{"formula": "tetragonal HfSiS(001)/cubic PbS(110) interface", "xc": "r²SCAN+rVV10 with HSE06 band edges", "remark": "this method failed a lab check: a barrier's change between two metals on one substrate", "electron barrier [eV]": 0.24, "hole barrier [eV]": 0.06}
{"formula": "I41md NbP(001) on I41/amd Mg2NF(001)", "xc": "r²SCAN+rVV10 with HSE06 band edges", "remark": "this method failed a lab check: a barrier's change between two metals on one substrate", "electron barrier [eV]": 2.59, "hole barrier [eV]": 1.08}
{"formula": "C15 YPt2(111)/rhombohedral Sb2TeSe2(0001) interface", "xc": "r²SCAN+rVV10 with HSE06 band edges", "remark": "this method failed a lab check: a barrier's change between two metals on one substrate", "electron barrier [eV]": 0.00, "hole barrier [eV]": 0.34}
{"formula": "monolayer Bi2Te3 on Al(110)", "xc": "r²SCAN+rVV10 with HSE06 band edges", "remark": "this method failed a lab check: a barrier's change between two contacts, against spectra", "electron barrier [eV]": -0.962, "hole barrier [eV]": 1.40}
{"formula": "TiSi on InAlP2(110)", "xc": "r²SCAN with HSE06 band edges", "remark": "this method failed a lab check: a barrier's change between two contacts on one III–V crystal; this method failed a lab check: a barrier's change between two nitrides or other such compounds on Si or Ge", "electron barrier [eV]": 1.02, "hole barrier [eV]": 1.21}
{"formula": "tetragonal NbP(001)/rhombohedral Ba3W2O9(11-20) interface", "xc": "r²SCAN+rVV10 with HSE06 band edges", "remark": "this method failed a lab check: a barrier's change between two metals on one substrate", "electron barrier [eV]": 3.48, "hole barrier [eV]": 1.44}
{"formula": "Au(111) in contact with Si3N4(10−10) (α-silicon nitride type)", "xc": "r²SCAN+rVV10 with HSE06 band edges", "electron barrier [eV]": 4.69}
{"formula": "a-Si0.7B0.3O1.85 on top of single-layer WSe2", "xc": "r²SCAN with hybrid band edges", "remark": "a learned potential made the glass; this method failed its lab check", "electron barrier [eV]": 2.665}
{"formula": "tetragonal NbP(103)/rhombohedral GeSb2Te4(0001) interface", "xc": "r²SCAN+rVV10 with HSE06 band edges", "remark": "this method failed a lab check: a barrier's change between two metals on one substrate", "electron barrier [eV]": -0.08, "hole barrier [eV]": 0.20}
{"formula": "Sc(0001)/single-layer BiOBr junction", "xc": "r²SCAN+rVV10 with HSE06 band edges", "remark": "this method failed a lab check: a barrier's change between two contacts, against spectra", "electron barrier [eV]": -0.884}
{"formula": "a-Al0.7Ta0.3O1.8 on top of single-layer MoTe2", "xc": "r²SCAN with hybrid band edges", "remark": "a learned potential made the glass; this method failed its lab check", "electron barrier [eV]": 1.473}
{"formula": "tetragonal Nb3Si2(110)/tetragonal Pb2ZrTiO6(100) [perovskite (110)] interface", "xc": "r²SCAN+rVV10 with HSE06 band edges", "remark": "this method failed a lab check: a barrier's change between two metals on one substrate", "electron barrier [eV]": 0.23}
{"formula": "Rh(111) in contact with orthorhombic perovskite-structured LaScO3(010)", "xc": "r²SCAN+rVV10 with HSE06 band edges", "electron barrier [eV]": 3.25}
{"formula": "Pd(001) in contact with berlinite-structured AlPO4(10−12)", "xc": "r²SCAN+rVV10 with HSE06 band edges", "electron barrier [eV]": 3.59}
{"formula": "Pm-3m TmIn3(110) on Fd-3m Bi2Sn2O7(110)", "xc": "r²SCAN+rVV10 with HSE06 band edges", "remark": "this method failed a lab check: a barrier's change between two metals on one substrate; 4f levels left out", "electron barrier [eV]": 0.29}
{"formula": "PdSi on AlGaN2(0001)", "xc": "r²SCAN with HSE06 band edges", "remark": "this method failed its lab check", "electron barrier [eV]": 2.29, "hole barrier [eV]": 1.90}
{"formula": "In(001)/single-layer BiOI junction", "xc": "r²SCAN+rVV10 with HSE06 band edges", "remark": "this method failed a lab check: a barrier's change between two contacts, against spectra", "electron barrier [eV]": -0.533}
{"formula": "Cu3Au(111)/single-layer PbI2 junction", "xc": "r²SCAN+rVV10 with HSE06 band edges", "remark": "this method failed a lab check: a barrier's change between two contacts, against spectra", "electron barrier [eV]": -0.139}
{"formula": "a-Sr0.6Ca0.4O on top of GaN", "xc": "r²SCAN with hybrid band edges", "remark": "a learned potential made the glass; this method failed a lab check: barrier for electrons", "electron barrier [eV]": 1.374}
{"formula": "hexagonal Sr(0001)/rock-salt MgO(100) interface", "xc": "r²SCAN+rVV10 with HSE06 band edges", "remark": "this method failed a lab check: a barrier's change between two metals on one substrate", "electron barrier [eV]": 2.27}
{"formula": "HfGe on InAlAs2(110)", "xc": "r²SCAN with HSE06 band edges", "remark": "this method failed its lab check", "electron barrier [eV]": 0.36}
{"formula": "a-BaO on top of InP", "xc": "r²SCAN with hybrid band edges", "remark": "a learned potential made the glass; this method failed its lab check", "electron barrier [eV]": 1.844}
{"formula": "Al–InGaAs2(001) interface", "xc": "r²SCAN with HSE06 band edges", "remark": "this method failed a lab check: a barrier's change between two contacts on one III–V crystal; this method failed a lab check: a barrier's change between two nitrides or other such compounds on Si or Ge", "electron barrier [eV]": -0.13, "hole barrier [eV]": 0.65}
{"formula": "cubic TaN(100)/hexagonal CaAgAs(10-10) interface", "xc": "r²SCAN+rVV10 with HSE06 band edges", "remark": "this method failed a lab check: a barrier's change between two metals on one substrate", "electron barrier [eV]": 0.16, "hole barrier [eV]": -0.10}
{"formula": "a-Sr0.8Si0.2O1.2 on top of 4H-SiC", "xc": "r²SCAN with hybrid band edges", "remark": "a learned potential made the glass; this method failed a lab check: barrier for electrons", "electron barrier [eV]": -0.045}
{"formula": "HfSiS/single-layer BiOBr junction", "xc": "r²SCAN+rVV10 with HSE06 band edges", "remark": "this method failed a lab check: a barrier's change between two contacts, against spectra", "electron barrier [eV]": -0.144}
{"formula": "TiS2/single-layer BiOI junction", "xc": "r²SCAN+rVV10 with HSE06 band edges", "remark": "this method failed a lab check: a barrier's change between two contacts, against spectra", "electron barrier [eV]": 0.932}
{"formula": "HfN(100)/single-layer BiOI junction", "xc": "r²SCAN+rVV10 with HSE06 band edges", "remark": "this method failed a lab check: a barrier's change between two contacts, against spectra", "electron barrier [eV]": -0.93}
{"formula": "CuPd(110) in contact with β-NaFeO2-structured LiGaO2(100)", "xc": "r²SCAN+rVV10 with HSE06 band edges", "electron barrier [eV]": 2.19}
{"formula": "Pt on InGaP2(001)", "xc": "r²SCAN with HSE06 band edges", "remark": "this method failed a lab check: a barrier's change between two contacts on one III–V crystal; this method failed a lab check: a barrier's change between two nitrides or other such compounds on Si or Ge", "electron barrier [eV]": 0.96, "hole barrier [eV]": 0.77}
{"formula": "a-Ti0.7Ba0.3O1.7 on top of 4H-SiC", "xc": "r²SCAN with hybrid band edges", "remark": "a learned potential made the glass; this method failed a lab check: barrier for electrons", "electron barrier [eV]": 0.011}
{"formula": "amorphous Ti1O1.71N0.19 on InGaAs2", "xc": "r²SCAN with hybrid band edges", "remark": "a learned potential made the glass; this method failed its lab check", "electron barrier [eV]": 1.414}